Formula, Space group, Functional, Energy of formation [eV per atom]
Pb2ZnSnTe4, R-3m, HSE06, -0.34
HfMo2N2, Immm, r²SCAN, -0.74